Calculated properties

compound & space group & case & theory & volume per atom [Å^3/atom] \\
\hline
AgNiPd$_{6}$ & P4/mmm & +1% uniaxial strain along [001] & EAM (force field) & 14.6 \\